First-principles data

## Zn2CrO4 in Fd-3m, #227
r2SCAN+U results
volume: 10 Å³/atom

## Ba6Ho3AlO12 in R-3, #148
HSE06 results
volume: 17 Å³/atom